We ran r2SCAN molecular dynamics on one impact of a neutral 35 eV Ar atom on HfO₂(1̄11) (monoclinic, clean surface) (incident along the normal, on a line that passes 0.80 Å from O 1.2 Å below the top and 1.59 Å from Hf 1.2 Å below the top, slab at 0 K) (remark: not checked against measurements; one trajectory, not a mean) and found that its number of the slab's bonds left broken is 0.00.
We ran r2SCAN molecular dynamics on one impact of a neutral 14.3 eV Xe atom on clean (111)-oriented platinum surface (polar angle of incidence 45°, impact parameters of 0.44 Å and 1.89 Å with respect to two first-layer Pt atoms, surface temperature 0 K) (remark: not checked against measurements; one trajectory, not a mean) and found that its number of the slab's bonds left broken is 0.00.